1. Y4As3 [R-3m]: r²SCAN+rVV10 bulk elastic modulus 65 GPa
2. HfSnO4 [Cmmm]: r²SCAN bulk elastic modulus 216 GPa
3. Tl3AgTe2 [P21/c, #14]: r²SCAN+rVV10 bulk elastic modulus 30 GPa
4. ordered Sn0.5Ge0.5O2 [Cmmm, #65]: r²SCAN+rVV10 bulk elastic modulus 236 GPa
5. Ti5SiSb2 [I4/mcm, #140]: r²SCAN bulk elastic modulus 131 GPa
6. ordered Ga0.2Al0.8Sb [I-4, #82]: r²SCAN+rVV10 bulk elastic modulus 57 GPa
7. ordered Ti2Ga2.5Al0.5 [P4/m, #83]: r²SCAN bulk elastic modulus 119 GPa
8. BaPbTeO6 [P312]: r²SCAN bulk elastic modulus 84 GPa
9. Be2PbSiAs4 [I-4, #82]: r²SCAN bulk elastic modulus 71 GPa
10. Mg2CdS3 [Fdd2, #43]: r²SCAN+rVV10 bulk elastic modulus 61 GPa
11. rock-salt HgS: r²SCAN bulk elastic modulus 78 GPa; vs expt.: HgS (phase not stated): bulk modulus = 68.6 GPa
12. SrRh4Si3 [P4/mmm, #123]: r²SCAN bulk elastic modulus 103 GPa
13. orthorhombic SmCoO3: r²SCAN bulk elastic modulus 209 GPa
14. Ag2InGaS4 [I-4, #82]: r²SCAN bulk elastic modulus 63 GPa
15. Bi6IrO12 [R-3, #148]: r²SCAN bulk elastic modulus 76 GPa
16. Hf3Ni3Sb4 [I-43d, #220]: GGA-PBEsol bulk elastic modulus 139 GPa